Calculated properties

We ran harmonic transition-state theory on optB88-vdW//rev-vdW-DF2 on the reaction IrCp(CO)2* → Ir(CO)2* + (Cp)* on Ir(111) precovered with 1.2 (Cp) per nm² (1.61 nm² cell) (remark: the same calculation in rev-vdW-DF2 missed its lab check on clean surfaces' barriers; an adsorbate's ring lies on the surface, and has nearly left its metal; may be too fast, as any rise to the separated fragments isn't counted) and found that its log₁₀ of the forward rate constant k<sub>f</sub> (s⁻¹) at 200 °C is 8.4, its log₁₀ of the forward rate constant k<sub>f</sub> (s⁻¹) at 300 °C is 9.3 and its log₁₀ of the forward rate constant k<sub>f</sub> (s⁻¹) at 400 °C is 10.0.
When the reaction MoCp(CO)2(NO)* → MoCp(CO)2* + NO* on Mo(110) precovered with 9.1 CO per nm² (1.75 nm² cell) is calculated with harmonic transition-state theory on rev-vdW-DF2 (remark: this method missed its lab check on clean surfaces' barriers; an adsorbed state may be short-lived; the barrier may be too high, as the path starts above the reactants' lowest state; the saddle has no imaginary mode on a rigid slab; a lower path, on which other bonds change too, may exist; may be too fast, as any rise to the separated fragments isn't counted), the log₁₀ of the forward rate constant k<sub>f</sub> (s⁻¹) at 200 °C is -4.2, the log₁₀ of the forward rate constant k<sub>f</sub> (s⁻¹) at 300 °C is -1.1 and the log₁₀ of the forward rate constant k<sub>f</sub> (s⁻¹) at 400 °C is 1.1.